DFT results

compound & space group & system & method & remark & result \\
\hline
1T-platinum ditelluride & - & point defect Ru_{Pt}, on 1 of 9 sublattice sites & PET-OMAD-S (machine-learned potential) & - & substitutional energy 0.69 eV \\
AlGa4Cu & I4/mcm, #140 & neutral point defect V_{Cu}, 24-atom supercell, referenced to the pure elements & PET-OMat-S (machine-learned potential) & - & formation energy 0.51 eV \\
SnCoCuS4 & Imma, #74 & point defect Sb_{Co}, on 1 of 4 sublattice sites & r2SCAN+rVV10 & doubtful: it includes the strain energy of another functional's geometry & substitutional energy 1.37 eV \\
AlCa2Ba & P21/m, #11 & - & PET-OMat-S (machine-learned potential) & - & V/N 39.5 Å³ per atom \\
Al4NiLa2Ge2 & I4/mmm, #139 & - & DFT (PBEsol) & - & elastic modulus C33 193.2 GPa; elastic modulus C44 49.43 GPa; ν_VRH 0.225; longitudinal wave velocity of the polycrystalline aggregate 5.385 km s⁻¹; shear sound speed (polycrystalline) 3.208 km s⁻¹; Debye temperature from elastic constants 391.5 K \\
VTi2Si3 (010) & Amm2, #38 & d_slab = 9.3 Å & DFT (r2SCAN) & - & WF 4.43 eV \\
Ru5Mo & Amm2, #38 & point defect Nb_{Mo}, on 1 of 6 sublattice sites & hybrid DFT (HSE06) & - & substitutional energy -0.35 eV \\
CuIr5MoW5 & Pm, #6 & neutral point defect V_{W} (site 1 of 5), 24 atoms per supercell & optB86b-vdW & - & density of states N(E) averaged over approximately EF ± 0.4 eV 0.749 states/eV per atom \\
NbMnPt14 & P4/mmm & Pd substituting for Pt (site 1 of 5), 1 in 28 & hybrid DFT (HSE06) & - & density of states N(E) averaged over approximately EF ± 0.4 eV 0.632 states/eV per atom; spin polarization around the Fermi energy -12.55 %; total magnetic moment per cell 15.53 μ_B; highest spin moment of any atom 4.364 μ_B \\
MgSnZn2O4 & Cm & neutral Zn vacancy (site 2 of 2), 32-atom cell & hybrid DFT (HSE06) & - & calculated widest DOS gap near the Fermi level EF 2.725 eV; calculated energy of the lowest unoccupied state relative to the highest occupied state 2.725 eV \\
Rh8Sr3B6 & Fmmm, #69 & point defect N_{B} (5-fold site), on 1 of 12 sublattice sites & hybrid DFT (HSE06) & - & density of states N(E) averaged over approximately EF ± 0.4 eV 0.183 states/eV per atom \\
PdSi2 & Pnnm & - & hybrid DFT (HSE06) & - & calculated band gap Eg 0.00 eV \\